Calculated properties

Calculations on SiFN(CH<sub>3</sub>)<sub>2</sub> on Co/Si-terminated CoSi<sub>2</sub>(110) with rev-vdW-DF2 (remark: the surface itself rearranges) yield a net Bader charge on the adsorbate of -0.08 e, a work function change on adsorption (one adsorbate per 1.21 nm²) of -0.59 eV and a highest harmonic wavenumber of the adsorbate of 3027 cm-1.

With rev-vdW-DF2, we obtain for CCHCHC adsorbed on Ir(111) precovered with 3.9 N per nm² (1.03 nm² cell) a net Bader charge on the adsorbate of -0.61 e, a work function change on adsorption of -0.57 eV and a highest harmonic wavenumber of the adsorbate of 3079 cm-1.

With rev-vdW-DF2, we obtain for OH adsorbed on Al-terminated RuAl(100) precovered with 13.0 O per nm² (1.07 nm² cell) (remark: the surface itself rearranges; an adsorbed state may be short-lived; the layer has a lower arrangement that the search missed; may include a further rebuilding of the surface) a net Bader charge on the adsorbate of -0.85 e, a work function change on adsorption of 0.11 eV and a highest harmonic wavenumber of the adsorbate of 3691 cm-1.

Calculations on OH adsorbed on Mo(110) precovered with 6.2 I per nm² (1.12 nm² cell) with rev-vdW-DF2 yield a net Bader charge on the adsorbate of -0.63 e, a work function change on adsorption of -0.13 eV and a highest harmonic wavenumber of the adsorbate of 3581 cm-1.

With rev-vdW-DF2, we obtain for RuCl2(CO)3 adsorbed on Ru(0001) precovered with 3.9 Cl per nm² (1.02 nm² cell) (remark: the layer rearranges into a higher form than its reference, and a lower one may exist) a net Bader charge on the adsorbate of -0.82 e, a work function change on adsorption of 0.39 eV and a highest harmonic wavenumber of the adsorbate of 2032 cm-1.

Calculations on NMe3 adsorbed on bare monoclinic ZrO2(-111) (coverage 0.75 per nm², intact) with r2SCAN+rVV10 yield a net Bader charge on the adsorbate of 0.05 e and a vacuum level shift on adsorption of -0.68 eV.

Calculations on TaCl<sub>5</sub> adsorbed on Al-terminated Al<sub>3</sub>Ta(110) with 17.2 × 10¹⁴ atoms/cm² of predeposited Al (1.4 nm² cell) with rev-vdW-DF2 (remark: an adsorbed state may be short-lived) yield a net Bader charge on the adsorbate of -1.87 e, a work function change on adsorption of 0.76 eV and a highest harmonic wavenumber of the adsorbate of 312 cm-1.

Calculations on TiBr4 adsorbed on Si-terminated C54-TiSi2(111) precovered with 3.7 N(CH3)2 per nm² (1.36 nm² cell) with rev-vdW-DF2 (remark: an adsorbed state may be short-lived) yield a net Bader charge on the adsorbate of -0.37 e, a work function change on adsorption of 1.27 eV and a highest harmonic wavenumber of the adsorbate of 367 cm-1.